Computed values

compound  space group  system  method  mean outward displacement of first-shell atoms from the defect site [Å]  maximum atomic displacement in the host lattice [Å]
Al6BGaN8  F-43m, #216  neutral V_Al center, 32-atom cell  DFT (r2SCAN)  0.181  0.297